Computed values

According to CHGNet 0.3.0 (machine-learned potential), CoCuAl3 [I4mm] (+1% biaxial strain in the (001) plane) has a ΔE vs. the undeformed cell of 0.568 meV/atom and a mean biaxial stress (tension positive) of 0.735 GPa. According to r2SCAN meta-GGA, SnSi₃Ge₄ [No. 38] (+2.4% equibiaxial strain in (001)) has a cell parameter a of 4.115 Å, a lattice parameter b of 8.243 Å, a c-axis lattice parameter of 11.18 Å, a theoretical density of 4.323 g/cm³, an avg. NN distance rNN of 2.449 Å and a smallest first-neighbour distance of germanium of 2.403 Å. At the DFT (PBE) level, In₄AlAs₅ [No. 160] shows a ΔEf of -0.27 eV per atom. At the DFT (PBEsol) level, InGa₂ScN₄ [No. 156] (remark: without LO-TO splitting) shows a maximum zone-center phonon frequency (no LO-TO splitting) of 678 cm-1.